Task: estimate the DFT (PBEsol) result for a MgMnP(100) slab in P4/nmm (t<sub>film</sub> = 7.4 Å).
Answer: net moment 0.6 μB/atom

Q: What does DFT (PBEsol) give for a VFe<sub>2</sub>Pt<sub>3</sub>(110) slab in P4/mmm (t<sub>film</sub> = 7.6 Å) (remark: doubtful)?
A: The net moment is 0.9 μB/atom.

Q: What does HSE06 hybrid DFT give for a nanosheet of HMnCl<sub>3</sub> in P-1 (1-layer-thick film) (remark: not the ground state)?
A: The net moment is 1.0 μB/atom.

Task: estimate the TM result for a TmSeO<sub>3</sub>Cl(010) slab in Pnma (t<sub>film</sub> = 6.9 Å).
Answer: net moment 0.3 μB/atom

Task: estimate the DFT (PBEsol) result for a Mg<sub>2</sub>TiAu<sub>3</sub>(110) slab in P4/mmm (t<sub>film</sub> = 8.9 Å).
Answer: net moment 0.1 μB/atom

Task: estimate the HSE06 hybrid DFT result for MnAl<sub>2</sub>Ge in Cmcm.
Answer: net moment 0.4 μB/atom

Q: What does HSE06 hybrid DFT give for a FeNi<sub>5</sub>(010) slab in Cmmm (t<sub>film</sub> = 5.2 Å)?
A: The net moment is 1.3 μB/atom.

Task: estimate the r2SCAN meta-GGA result for a (110) film of Co5Pt4 (about 11 Å thick ({100} on the underlying cubic axes), with Cu for the outermost Co).
Answer: net moment 1.1 μB/atom

Q: What does DFT (PBEsol) give for a film, in (001) orientation, of Ba<sub>4</sub>PtP (thickness ≈ 10 Å, indices referred to the ordered cell, Rh substituted for the outermost Pt)?
A: The net moment is 0.1 μB/atom.

Task: estimate the DFT-LDA result for CoNiCu<sub>2</sub> in R-3m.
Answer: net moment 0.4 μB/atom

Task: estimate the r2SCAN meta-GGA result for MnCo3Al4 in P4/mmm (remark: doubtful).
Answer: net moment 0.2 μB/atom

Q: What does HSE06 hybrid DFT give for a Rh<sub>5</sub>Ni<sub>4</sub>(001) slab in I4/mmm (t<sub>film</sub> = 3.6 Å)?
A: The net moment is 1.2 μB/atom.

Task: estimate the HSE06 hybrid DFT result for a sheet of MnSeF in P3m1 (3 layers).
Answer: net moment 1.3 μB/atom

Task: estimate the HSE06 hybrid DFT result for the (10-10) surface of Y2FeCo3 in P63/mmc (8.8 Å film) (remark: doubtful: the cells may be in different spin or electronic states, so their differences needn't come from the stated change).
Answer: net moment 1.1 μB/atom

Task: estimate the r2SCAN meta-GGA result for a ZrCo<sub>4</sub>P<sub>2</sub>(001) slab in P4<sub>2</sub>/mnm (t<sub>film</sub> = 8.7 Å).
Answer: net moment 0.8 μB/atom

Task: estimate the r2SCAN meta-GGA result for a film, in (100) orientation, of Pd<sub>7</sub>Cu<sub>5</sub> (thickness ≈ 7 Å, indexed as {10-10} in the underlying hexagonal cell, Ni substituted for the outermost Cu).
Answer: net moment 0.2 μB/atom

Task: estimate the r2SCAN meta-GGA result for a film, in (100) orientation, of SrMnRhGe<sub>2</sub> (with a thickness of about 8 Å).
Answer: net moment 0.7 μB/atom

Task: estimate the DFT (PBEsol) result for a PtNi<sub>3</sub>(100) slab in I4/mmm (t<sub>film</sub> = 3.6 Å).
Answer: net moment 0.7 μB/atom

Task: estimate the r2SCAN meta-GGA result for a Pt<sub>3</sub>Ni(110) slab in Pmmm (t<sub>film</sub> = 4.4 Å).
Answer: net moment 0.5 μB/atom

Task: estimate the LDA (VWN) result for TiGaO<sub>3</sub> in R3c.
Answer: net moment 0.2 μB/atom

Q: What does HSE06 hybrid DFT give for a Rh<sub>4</sub>Ni(001) slab in Immm (t<sub>film</sub> = 6.6 Å) (remark: doubtful)?
A: The net moment is 1.3 μB/atom.

Q: What does DFT (PBEsol) give for an YVGe(100) slab in P4/nmm (t<sub>film</sub> = 5.8 Å)?
A: The net moment is 0.1 μB/atom.

Task: estimate the DFT (PBEsol) result for a TiVZn<sub>4</sub>(110) slab in P4/mmm (t<sub>film</sub> = 3.8 Å).
Answer: net moment 0.2 μB/atom

Q: What does DFT (PBEsol) give for a film, in (100) orientation, of FePt<sub>2</sub>Ni (approx. thickness 9 Å, Co instead of the outermost Fe)?
A: The net moment is 1.0 μB/atom.

Task: estimate the DFT (PBEsol) result for a Tb<sub>2</sub>Ni<sub>2</sub>Sn(100) slab in P4/mbm (t<sub>film</sub> = 7.2 Å).
Answer: net moment 2.4 μB/atom

Task: estimate the DFT (PBEsol) result for the (010) surface of Fe2Pt3 in Fdd2 (12.9 Å film) (remark: doubtful: the cells may differ in a second way, such as a distortion that only some of them made, so their differences needn't come from the stated change).
Answer: net moment 1.4 μB/atom

Task: estimate the r2SCAN meta-GGA result for the (10-10) surface of CePd2In in P63/mmc (4.0 Å film).
Answer: net moment 0.3 μB/atom

Q: What does HSE06 hybrid DFT give for a MnPdP(100) slab in P4/nmm (t<sub>film</sub> = 3.6 Å)?
A: The net moment is 1.3 μB/atom.

Q: What does r2SCAN meta-GGA give for a CsCl-type NpAs(110) slab in Pm-3m (t<sub>film</sub> = 12.1 Å)?
A: The net moment is 2.0 μB/atom.

Q: What does DFT (PBEsol) give for ErTiSi in P4/nmm?
A: The net moment is 0.9 μB/atom.

Task: estimate the vdW-DF-cx result for CuAgBiO4 in P-1.
Answer: net moment 0.0 μB/atom

Q: What does r2SCAN meta-GGA give for a VMn<sub>5</sub>Ga<sub>4</sub>(110) slab in P4/mmm (t<sub>film</sub> = 4.0 Å) (remark: doubtful)?
A: The net moment is 1.5 μB/atom.